Q: What does rev-vdW-DF2//r2SCAN+rVV10 give for the removal of one surface atom as SiF3(g) on Si0.5Ge0.5(100)-(2×1), with one Cl on each dimer atom, after replacing 4.9 Cl per nm² by F (1.23 nm² cell) (remark: not checked against measurements; a rebuilt layer, which a real surface needn't reach; an upper bound; one random arrangement of the alloy)?
A: The removal energy (at the easiest site found, with any ligands taken from the surface) is 2.55 eV.

Q: What does rev-vdW-DF2//r2SCAN+rVV10 give for the removal of one surface atom as SiF3(g) on Si(100)-(2×1):H (one H on each dimer atom) after adsorbing 3.4 HF per nm² (cell area 1.18 nm²) (remark: not checked against measurements; a rebuilt layer, which a real surface needn't reach; an upper bound)?
A: The removal energy (at the easiest site found, with any ligands taken from the surface) is 3.10 eV.

Task: estimate the rev-vdW-DF2//r2SCAN+rVV10 result for the removal of one surface atom as AlF3(g) on initially clean (0001) facet of α-phase Al2O3 with HF adsorbed to a surface density of 15.3 × 10¹⁴ molecules/cm² (cell area 1.37 nm²) (remark: not checked against measurements; a rebuilt layer, which a real surface needn't reach; an upper bound).
Answer: removal energy (at the easiest site found, with any ligands taken from the surface) 4.61 eV

Task: estimate the rev-vdW-DF2//r2SCAN+rVV10 result for the removal of one surface atom as RuO2F2(g) on Ru(0001) precovered with 1/4 ML O in hcp hollow sites (2×2) after adsorption of 15.9 F atoms per nm² (cell area 1.01 nm²) (remark: not checked against measurements; a rebuilt layer, which a real surface needn't reach; an upper bound).
Answer: removal energy (at the easiest site found, with any ligands taken from the surface) 2.85 eV

Task: estimate the RPBE//r2SCAN+rVV10 result for the removal of one surface atom as NiF2(g) on otherwise bare NiSi(010) slab (Pnma, with b the smallest lattice parameter) carrying 3.5 F adatoms per nm² (cell area 1.13 nm²) (remark: not checked against measurements; an upper bound; the starting surface has a lower form).
Answer: removal energy (at the easiest site found, with any ligands taken from the surface) 5.88 eV

Q: What does RPBE//r2SCAN+rVV10 give for the removal of one surface atom as AlO(g) on initially bare Al(111), after adsorbing 21.8 O per nm² (0.83 nm² cell) (remark: not checked against measurements; a rebuilt layer, which a real surface needn't reach; an upper bound)?
A: The removal energy (at the easiest site found, with any ligands taken from the surface) is 6.41 eV.

Task: estimate the rev-vdW-DF2//r2SCAN+rVV10 result for the removal of one surface atom as Ir(g) on Ir(111), with a quarter layer of O in fcc hollows (2×2) (1.02 nm² cell) (remark: not checked against measurements; an upper bound).
Answer: removal energy (at the easiest site found, with any ligands taken from the surface) 8.60 eV

Q: What does RPBE//r2SCAN+rVV10 give for the removal of one surface atom as Ge(g) on originally adsorbate-free Ge(100) with buckled dimer rows in p(2×2) order, with 1.6 N nm⁻² added by adsorption (cell area 1.28 nm²) (remark: not checked against measurements; a rebuilt layer, which a real surface needn't reach; an upper bound)?
A: The removal energy (at the easiest site found, with any ligands taken from the surface) is 3.78 eV.

Task: estimate the rev-vdW-DF2//r2SCAN+rVV10 result for the removal of one surface atom as SiF4(g) on rearranged form of amorphous Si3N4 with F and NH, after replacing 5.2 N per nm² by 3 F each (1.16 nm² cell) (remark: not checked against measurements; a rebuilt layer, which a real surface needn't reach; an upper bound; one patch of a glass that a learned potential made).
Answer: removal energy (at the easiest site found, with any ligands taken from the surface) 0.20 eV

Q: What does r2SCAN+rVV10 give for the removal of one surface atom as SiCl4(g) on siloxane-bridged α-quartz SiO2(0001) with 7.0 HCl/nm² adsorbed on the bare surface (cell area 1.44 nm²) (remark: not checked against measurements; a rebuilt layer, which a real surface needn't reach; an upper bound)?
A: The removal energy (at the easiest site found, with any ligands taken from the surface) is 2.82 eV.

Q: What does HSE06//r2SCAN+rVV10 give for the removal of one surface atom as ZnF2(g) on fluorinated ZnO(10-10) (wurtzite, rearranged, with F) + 6.0 adsorbed HF per nm² (cell area 1.34 nm²) (remark: not checked against measurements; a rebuilt layer, which a real surface needn't reach; an upper bound)?
A: The removal energy (at the easiest site found, with any ligands taken from the surface) is 2.77 eV.

Q: What does HSE06//r2SCAN+rVV10 give for the removal of one surface atom as ZrF4(g) on rearranged surface-fluorinated m-ZrO2(-111) slab bearing F, with a further 2 F substituted for each of 0.8 O atoms per nm² (cell area 1.33 nm²) (remark: not checked against measurements; a rebuilt layer, which a real surface needn't reach; an upper bound)?
A: The removal energy (at the easiest site found, with any ligands taken from the surface) is 1.70 eV.